transition-state theory on rev-vdW-DF2//r2SCAN+rVV10 run on hydroxylated (101) surface of α-cristobalite SiO2, 4.9 OH nm⁻², all single silanols, reaction O-Si(OEt)3* → O-SiH(OEt)2* + MeCH=O (β-hydride elimination; following O-H* + Si(OEt)4 → O-Si(OEt)3* + EtOH; the grafted Si is bonded to one O of the surface), surface cell area 1.63 nm² (remark: not checked against measurements) finished: common logarithm of the reaction rate constant over the barrier (s⁻¹) at T = 100 °C = -26.6, common logarithm of the reaction rate constant over the barrier (s⁻¹) at T = 200 °C = -18.2, common logarithm of the reaction rate constant over the barrier (s⁻¹) at T = 300 °C = -12.7, common logarithm of the reaction rate constant over the barrier (s⁻¹) at T = 400 °C = -8.9